Calculated properties

* Pt(111)/m-HfO₂(010)/Pt(111) MIM stack, O atom (bonded to 1 Si at 1.75 Å and 3 Hf at 2.17 to 2.35 Å; bonded to the added Si; 4.1 Å into the monoclinic HfO2(010) from the electrode's outer plane) at Si on Hf's site (3.2 Å into the monoclinic HfO2(010) from the electrode's outer plane) in a stack: PBEsol ΔSCF on r2SCAN geometries (remark: atoms' shifts narrowly missed their lab check; one small model of the interface; atoms move off their sites; the shift's zero is unsure by a few tenths of an eV) core-level O 1s binding-energy shift (relative to the mean line 3 to 5.5 Å from the metal in the monoclinic HfO2(010) without the defect) 1.06 eV, initial-state part of the O 1s shift (relative to the mean line 3 to 5.5 Å from the metal in the monoclinic HfO2(010) without the defect) 0.75 eV, final-state (screening) part of the O 1s shift (relative to the mean line 3 to 5.5 Å from the metal in the monoclinic HfO2(010) without the defect) 0.31 eV
* single Pd adatom on F-terminated Si(111) (one F per surface Si atom): r2SCAN+rVV10 (remark: this method missed its lab check on metal adatoms; the adatom is metastable, as it's lower once it enters or rearranges the surface; it lies within the top layers, so is no ordinary adatom; an idealized termination) adsorption energy from the free atom (negative if bound) -3.637 eV
* AlN(0001) surface, elsewhere covered by H, reaction N2H4(g) + C2H5* → N2H3* + C2H6(g) (exchange with a surface group; the molecule's H atom bonds to the surface group's C atom, and the rest of the molecule stays on the surface) at a surface Al atom, H on three top atoms in four, a neighbouring Al bears H, 1.00 nm² cell: r2SCAN+rVV10 (remark: the surface rearranged as it relaxed) zero-point correction to the activation barrier (from the adsorbed state) -0.14 eV, zero-point correction to the transition-state energy (relative to the separated reactants) -0.05 eV, zero-point correction to the adsorption energy before reaction 0.10 eV, zero-point correction to the reaction energy (from the separated reactants to the separated products) 0.06 eV
* amorphous In-Ga-Zn oxide (In:Ga:Zn = 1:2:1), O atom (bonded to 2 Ga and 1 Zn; 3.80 Å from the defect) at an O vacancy (charge +2; the missing O was bonded to 2 Ga and 1 Zn; nearest metals Ga at 1.9 Å, Zn at 2.3 Å, Ga at 2.6 Å, Zn at 3.2 Å and Zn at 3.2 Å): r2SCAN (remark: such values missed their lab check; a learned potential made the glass) quadrupole coupling C_Q of ¹⁷O 4.58 MHz, field-gradient asymmetry η 0.72
* Ge(100)-(2×1), with one Cl on each dimer atom, etch step (*Ge)2(*GeCl)GeCl + F(g) → (*Ge)2GeClF + *GeCl• (F• breaking the Ge-Ge dimer bond), 1.28 nm² cell: HSE06-D3(BJ)//r2SCAN+rVV10 (remark: this method missed its lab check on barriers; a barrierless path may exist; a lower path may exist; any barrier to the etchant's arrival is left out; its electronic state is in doubt; semilocal DFT tends to lower or remove radicals' barriers; the saddle covers only a later part of the step; the saddle covers only part of the step) reverse barrier 0.42 eV
* SiHCl₃* → SiCl₃* + H*, Co/Si-terminated CoSi(100), 1.3 iPr-amd nm⁻² precoverage, 1.56 nm² cell, iPr-amd: N,N'-diisopropylacetamidinate: rev-vdW-DF2 (remark: this method missed its lab check on clean surfaces' barriers) activation barrier from the adsorbed reactant 0.41 eV
* one He atom on free-standing graphene with a 16-atom hole (four rings, fused as in pyrene) whose 10 rim atoms are replaced by O, at the vdW adsorption minimum: r2SCAN+rVV10 distance from the sheet's mid-plane 0.24 Å, lateral distance from the defect's centre 0.58 Å, Bader charge of He 0.00 e, shortest distance from the guest He to the sheet's O 3.72 Å, largest displacement of an atom of the sheet 0.00 Å, net spin moment 0.00 μB
* m-HfO₂(1̄11) surface with mixed hydroxylation, 2.3 bridging and 2.3 terminal OH per nm², reaction O-AlMeCl* + H2O → O-AlCl(OH)* + CH4 (co-reactant's ligand exchange; following O-H* + AlMe2Cl → O-AlMeCl* + CH4; the grafted Al is bonded to one O and one OH of the surface), 1.31 nm² slab cell: r2SCAN+rVV10 (remark: this method missed its lab check on barriers; a higher saddle may lie on the way; a lower path may exist; the barrier may be largely the molecule's release from another site) activation barrier (from the adsorbed state) 1.79 eV, transition-state energy (relative to the separated reactants) 0.34 eV, reverse barrier (from the adsorbed products) 2.09 eV
* Ia-3 phase of In₂O₃ with tellurium incorporated at 3.12% of its indium sites (9.5×10²⁰ dopants per cm³), neutral dopant in a periodic supercell, site coordinated by 6 O, undoped r2SCAN lattice parameters, site symmetry 3, without SOC: TASK on r2SCAN geometries (remark: not checked against measurements; another form is close in energy, and other methods may prefer it; one dopant per cell can't show mixed charge states) number of free electrons per dopant 1
* uncharged 180° domain wall in an SnS-type monolayer of Sn2SSe (Sn and S above, Sn and Se below), started on a row with a lower metal, two walls per 6 cells: r2SCAN+rVV10 (remark: not checked against measurements; the wall may be at a saddle, and functionals differ widely) wall energy (negative if stripes are preferred) 54.94 meV/Å, peak polar displacement between the walls as a share of the uniform layer's 0.98
* GaN(101̄0) with OH singly capping each uppermost Ga and H singly capping each uppermost N, 6.1 OH per nm² of which are substituted by F, removal of one surface atom as GaF3(g), lateral cell area of 0.99 nm²: r2SCAN+rVV10 (remark: not checked against measurements; an upper bound) removal energy (at the easiest site found, with any ligands taken from the surface) 7.24 eV
* amorphous SiO₂ with 4.1 OH/nm², band of the O-H stretch of hydrogen-bonded OH bonded to Si (the higher in wavenumber of 2 such; one mode per cell) at the reacting site after the step O-H* + O-Hf(OH)3* → (O)2Hf(OH)2* + H2O (earlier: HfCl4 binds at O-H and loses Cl as HCl, then H2O replaces the grafted group's Cl with OH, releasing HCl (three times)), lateral cell size 1.5 nm²: PBEsol (remark: one small patch, and a learned potential made the glass; the product may have lower forms) mean length of the stretching bonds 0.999 Å